Computed values

We ran ωB97M-V//ωB97X-D3(BJ) on the gas-phase dissociation Hf(OMe) → Hf + OCH3 (remark: not checked against measurements; an atom's spin-orbit lowering may be too small) and found that its dissociation energy at 0 K is 5.15 eV.
When wurtzite GaN doped with Sc (33.3% of all cation sites), with the dopants restricted to alternating c-planes (variable-cell relaxation to zero stress, Ga₃₂Sc₁₆N₄₈ supercell) is calculated with HSE06 (remark: not checked against measurements), the c-axis longitudinal speed of sound under open-circuit conditions is 7.42 km s⁻¹.
When Pd on Al's site in B2 RuAl [Pm-3m] is calculated with r2SCAN (remark: not checked against measurements), the elastic dipole P, with Pij = P δij (positive for expansion of the host) is 3.7 eV.
When the gas-phase dissociative electron attachment e⁻ + C4F10 → n-C4F9 + F⁻ (parent molecule: decafluorobutane) is calculated with B2GP-PLYP-D3(BJ)//ωB97X-D3(BJ) (remark: not checked against measurements), the minimum energy thermochemically required for the reaction at 0 K is 1.81 eV.
We ran LAK on r2SCAN geometries on an In atom (with a share of the trapped electrons; neighbours O at 2.05, 2.25 and 2.35 Å; H at 2.23 Å; nearest metal In at 2.91 Å; 1.71 Å from the defect) at an O vacancy holding one H (charge -1; as H on metal; the missing O was bonded to 3 In and 1 Ga; nearest metals In at 1.7 Å, Ga at 2.2 Å, In at 2.2 Å, Ga at 2.5 Å and Ga at 3.5 Å) in amorphous In-Ga-O with In:Ga = 2:1 (remark: such values missed their lab check, which had only other elements; a learned potential made the glass; metals trap two of the electrons, and in HSE06 such forms are almost never as stable as charge +1) and found that its ¹¹⁵In NQCC (C_Q) is -446 MHz and its electric field gradient asymmetry parameter is 0.74.
When the reaction O-H* + HfCp(OMe)3 → O-Hf(OMe)3* + CpH (HfCp(OMe)3 = (cyclopentadienyl)trimethoxohafnium) on a-Ta₂O₅ slab with 4.7 surface OH per nm² (supercell area of 1.27 nm²) is calculated with r2SCAN+rVV10 (remark: not checked against measurements; one patch of a glass that a learned potential made; the slab has a lower form), the ΔE_rxn (separated reactants → adsorbed products) is -1.65 eV, the overall reaction energy, separated reactants to separated products is -1.20 eV and the energy cost of desorbing the volatile by-product is 0.45 eV.
When CO₂ on amorphous SiO₂ with 4.1 OH/nm² (intact molecule, surface coverage 0.69 nm^-2) is calculated with HSE06-D3//r2SCAN+rVV10 (remark: the same calculation in r2SCAN+rVV10 missed its lab check; one small patch, and a learned potential made the glass; the surface is metastable, as it has a lower form; at best metastable, as a reacted form is lower in r2SCAN+rVV10), the adsorption energy E_ads (negative = exothermic) is -0.39 eV.
We ran LDA on wurtzite AlN with Sc on 50% of the cation sites, with the dopants confined to every second basal plane (stress-free, Al24Sc24N48 cell, single domain) (remark: functionals disagree widely) and found that its piezoelectric stress constant e33 is 2.40 C/m2.
We ran rev-vdW-DF2 on CCHCC* dissociation into CHC* and C2* on W(110) and found that its dTS(C–C) of the breaking bond is 1.80 angstrom, its transition-state imaginary-mode wavenumber with immobile slab atoms, sign dropped is 284 1/cm, its net adsorbate charge at the transition state from Bader analysis is -2.58 e and its ΔE_ZPE‡ for the forward reaction is -0.04 eV.
When substitutional H_O in the O-enriched (+5.6 O/nm²) W(110)/m-HfO₂(010)/W(110) junction (d = 1.8 Å from the electrode's outermost plane, interface 1, 2 Hf + 2 W coordination, 9.4×10¹³ cm^-2) is calculated with LAK (remark: one site in one model), the change in the electrode's Bader electron count caused by the defect is 0.78 and the Bader partial charge of H is -0.63 e.
When gaseous In(NH2)2(NMe2) is calculated with PBE0-D3(BJ), the shortest In-N bond in the coordination sphere of the central atom is 2.014 angstrom, the longest In-N bond length, centre to ligand is 2.028 angstrom, the intrinsic atomic orbital partial charge on the central indium is 1.12 e and the QTAIM atomic charge q(In) at the central atom is 1.61 e.
When the gas-phase ion-pair formation e⁻ + ZrF(NH2) → ZrF⁺ + NH2⁻ + e⁻ is calculated with B2GP-PLYP-D3(BJ)//ωB97X-D3(BJ) (remark: not checked against measurements; a ground state's spin is unsure), the minimum energy thermochemically required for the reaction at 0 K is 10.35 eV.
We ran r2SCAN+rVV10 on HfO₂ with the monoclinic P21/c structure and dual cation substitution by Y (12.5%) and Nb (12.5%) (zero stress, one Hf₂₄Y₄Nb₄O₆₄ special quasirandom structure (SQS)) (remark: not checked against measurements) and found that its arithmetic mean of the Voigt and Reuss bulk moduli is 165 GPa and its Hill average of the shear modulus, μH is 94 GPa.
We ran PBE0-D3(BJ)//ωB97X-D3(BJ) on gaseous SeCl(OiPr) (name: chloro(isopropoxo)selenium) (remark: not checked against measurements; the ion is at best metastable) and found that its adiabatic IE is 8.31 eV.
When a free-standing (-201) film of 6 cation layers cut from β (C2/m) Ga2O3 (indexed on a 12.2 × 3.0 × 5.8 Å cell, 2×1 cell, with 2 × (O replaced by NH) on each face per 45 Å² cell) is calculated with r2SCAN+rVV10 (remark: not checked against measurements; sensitive to the arrangement of H; the k-mesh can miss a band edge), the mean ionization potential (IP) of the top and bottom surfaces is 6.54 eV, the mean electron affinity of the two faces is 3.69 eV and the calculated energy gap (counting any surface states) is 2.85 eV.
We ran r2SCAN+rVV10 on the reaction HCl(g) → HCl(surface, split or whole) on hydroxylated anatase TiO2(001), with 4.7 terminal OH per nm², after adsorbing 6.2 HCl per nm² (1.28 nm² cell) (remark: not checked against measurements) and found that its average reaction energy from zero to this coverage is -0.92 eV and its interval-averaged reaction energy (coverage from 4.7/nm² to the current coverage) is -0.41 eV.